1. Cr2CuSrO8 in P-1, No. 2, absolute temperature 300 K: r²SCAN lattice thermal conductivity (a) 1.2 W/(m K), lattice thermal conductivity (b) 1.8 W/(m K), lattice thermal conductivity (c) 1.1 W/(m K)
2. InPt2Zr2Sb in I-42d, No. 122, valence-band holes: HSE06 with spin–orbit coupling highest power factor over relaxation time (300 K) 8.2 ×10¹⁰ W/(m K² s), highest power factor over relaxation time (600 K) 19 ×10¹⁰ W/(m K² s), highest power factor over relaxation time (900 K) 27 ×10¹⁰ W/(m K² s)
3. BaLiAs in P-6m2, No. 187: r2SCAN+rVV10 vibrational free energy (50 K) 32 meV/atom, vibrational free energy (100 K) 27 meV/atom, vibrational free energy (200 K) 6 meV/atom, vibrational free energy (298 K) -26 meV/atom, vibrational free energy (600 K) -166 meV/atom, vibrational free energy (1000 K) -411 meV/atom
4. BiYBa2O6 in Pn-3, No. 201: r²SCAN energy above hull 5 meV/atom, cohesive energy 5.42 eV/atom, density 6.98 g/cm³, formation energy with spin-orbit coupling -2.622 eV/atom
5. double perovskite TmSr2SbO6: r²SCAN rms displacement along one axis at 298 K (Sr) 0.085 Å, rms displacement along one axis at 298 K (Tm) 0.058 Å, rms displacement along one axis at 298 K (Sb) 0.051 Å, rms displacement along one axis at 298 K (O) 0.088 Å
6. SrS3 in P-421m, No. 113: r²SCAN band gap's slope at 300 K (by thermal expansion) 0.00 meV/K, band gap's zero point shift (by thermal expansion) -1 meV, band gap's shift at 300 K (by thermal expansion) -1 meV
7. full-Heusler SnPd2Sc: PBEsol with spin–orbit coupling phonon energy below which half of the resistivity at 77 K lies 6.4 meV
8. Ca3SiO in Pm-3m, No. 221, electrons as charge carriers: r2SCAN with spin–orbit coupling (remark: The undoped crystal's own electrons and holes change the coefficient by 10 μV/K or more up to 10¹⁸ per cm³ at 300 K, up to 10¹⁹ at 600 K and up to 10¹⁹ at 900 K, and the second set's often at heavier doping and lower temperature too. Those values, of which some even have their sign reversed, hang on the gap, and on giving electrons and holes the same relaxation time. r2SCAN usually makes a gap too narrow. HSE06 gives these bands a gap of 0.46 eV) Seebeck coefficient at 600 K (doping 1e+18 per cm³) -33 μV/K, Seebeck coefficient at 600 K (doping 1e+19 per cm³) -197 μV/K, Seebeck coefficient at 600 K (doping 1e+20 per cm³) -101 μV/K
9. half-Heusler SnPtHf: r²SCAN largest Pockels coefficient 0.59 pm/V, largest n3r 33.1 pm/V, largest n3r over the permittivity along the field 1.77 pm/V, refractive index 3.835
10. Al5P3S3 in Pmm2: r²SCAN isochoric specific heat at 298 K 0.699 J/(g K)
11. C12H10Li2O6 in C2/c, No. 15: r2SCAN+rVV10 mean on site force constant (Li) 78 N/m, mean on site force constant (H) 245 N/m, mean on site force constant (C) 796 N/m, mean on site force constant (O) 462 N/m
12. SnBe2GeP4 in I-4, No. 82: r²SCAN largest longitudinal e 0.10 C/m², largest longitudinal d 0.7 pC/N, largest shear d 1.2 pC/N, size of hydrostatic d 0.0 pC/N, largest longitudinal g 6.6 mV m/N, largest thickness coupling k2 0.1 %